When the band of the symmetric Si-C stretch of CH3 bonded to Si (mixed with the symmetric Si-O stretch of O bonded to two Si; one mode per cell) at the reacting site before the step O-SiMe3* + AlMe2(OiPr) → O-AlMe(OiPr)* + SiMe4 (earlier: SiMe3(NMe2) binds at O-H and loses NMe2 as HNMe2) on (101) surface of α-cristobalite SiO2 with 4.9 Q³ silanols/nm² (slab model with a cell area of 1.6 nm²) is calculated with DFT (PBEsol) (remark: not checked against measurements; less sure, as it couples to atoms that were held), the IIR per cell (E ⊥ surface) is 5.2 km/mol.